{"compound": "YAgZnAl", "space_group": "F-43m", "method": "r2SCAN", "DOS at the Fermi level [per eV per atom]": 0.26}
{"compound": "PdPtGe2", "space_group": "P21/m", "method": "r2SCAN", "interband part of Im ε(ω) at a photon energy of 0.5 eV": 47, "interband part of Im ε(ω) at a photon energy of 0.75 eV": 38, "interband part of Im ε(ω) at a photon energy of 1 eV": 24, "interband part of Im ε(ω) at a photon energy of 1.25 eV": 21, "interband part of Im ε(ω) at a photon energy of 1.5 eV": 22, "interband part of Im ε(ω) at a photon energy of 2 eV": 21}
{"compound": "FeBiSr2O6", "space_group": "I4/m", "method": "r2SCAN + spin-orbit coupling", "MAE per unit volume [MJ/m³]": -1.18, "magnetocrystalline anisotropy (MCA) [meV per magnetic atom]": -0.97}
{"compound": "VInK2I6", "space_group": "R3", "method": "r2SCAN+U+rVV10", "n(K 3p) per atom summed over filled states": 6.0, "potassium 3p band centre (filled states only, valence band top at zero) [eV]": -14.00, "n(In 5s) per atom summed over filled states": 1.5, "indium 5s band centre (filled states only, valence band top at zero) [eV]": -4.25, "n(In 5p) per atom summed over filled states": 1.4, "n(V 3d) per atom summed over filled states": 3.7}
{"compound": "C12H9ClN4O3", "space_group": "Cc", "method": "r2SCAN+rVV10", "effective mass of electrons [m0]": 9.20}
{"compound": "LaYAg", "space_group": "I4mm", "method": "r2SCAN", "absorption cross section per unit volume of a small sphere in water from 400 to 700 nm [μm²/μm³]": 21, "absorption cross section per unit volume of a small sphere in water from 700 to 1350 nm [μm²/μm³]": 5.5}
{"compound": "Mg3WIr4", "space_group": "P4/mmm", "method": "r2SCAN", "PDOS(E_F) of tungsten 5d orbitals per eV per atom of W": 0.35, "PDOS(E_F) of iridium 5d orbitals per eV per atom of Ir": 0.19}
{"compound": "Ga2CuPt9", "space_group": "P4/mmm", "method": "r2SCAN", "Fermi-level density of states g(E_F) in the presence of SOC [per eV per atom]": 0.96}